Computed values

At the r²SCAN level, tetragonal Zr2NbSb (space group I-42m, No. 121) shows an energy of formation of -0.43 eV/atom.
According to r²SCAN, hexagonal Hf6NiSi2 (space group P-62m, No. 189) has an energy of formation of -0.57 eV/atom.
At the HSE06 level, tetragonal Sr2GaTaO6 (space group I4/m, No. 87) shows an energy of formation of -2.86 eV/atom.
At the r²SCAN level, tetragonal CaCu4P2 (space group P42/mnm, No. 136) shows an energy of formation of -0.51 eV/atom.